{"formula": "Hf2Zr2C3N", "sg": "R-3m", "case": "-1.2% biaxial strain in the (0001) plane", "xc": "PBEsol", "near-Fermi-level density of states (DOS, window half-width ≈ 0.2 eV) [states/eV per atom]": 0.175, "ΔE vs. the undeformed cell [meV atom⁻¹]": 6.441, "average in-plane stress (tensile positive) [GPa]": -6.920}
{"formula": "TiNbAl6", "sg": "C2/m", "case": "+1% biaxial strain in the (100) plane", "xc": "WC", "near-Fermi-level density of states (DOS, window half-width ≈ 0.2 eV) [states/eV per atom]": 0.336}